Formula, Symmetry, Method, Direct optical absorption onset E_onset at 1 μm⁻¹ [eV], Calculated onset–gap separation (E_onset − E_gap) [eV], Direct optical absorption onset E_onset at 10 μm⁻¹ [eV], Direct optical absorption coefficient α at λ = 589 nm [per μm], Ideal solar conversion efficiency of a 0.5 micron thick PV cell without phonon-assisted absorption [%]
NaClO4·2H2O, "P-1, no. 2", r²SCAN+rVV10 shifted to the HSE06 gap, 8.16, 0.58, 9.47, 0.00, 0.0